Simulation summary

Compound, System, Functional, Remark, ¹³⁹La isotropic hyperfine coupling constant [MHz], Anisotropic HF constant b of ¹³⁹La (defined by A∥ = a + 2b) [MHz]
hexagonal La2O3, "point defect Cr_La, charge 0, spin 3/2, about Cs symmetry, nucleus: La with 7 O at 2.37 to 2.77 Å, 3.89 Å from the atom with the most spin, mean of 2 alike", DD-PBE0 on HSE06 geometries, hardly checked against measurements for such a metal; the isotropic part lacks core polarization, -1.31, 0.19